We ran r2SCAN on Ga3Ti12Ge [Pmmm] and found that its 3d orbital population per Ti atom (occupied states) is 2.9, its EF-referenced center of mass of the occupied Ti 3d partial DOS is -1.35 eV, its 4s orbital population per Ga atom (occupied states) is 1.2, its EF-referenced center of mass of the occupied Ga 4s partial DOS is -7.03 eV, its 4p orbital population per Ga atom (occupied states) is 2.8 and its EF-referenced center of mass of the occupied Ga 4p partial DOS is -2.51 eV.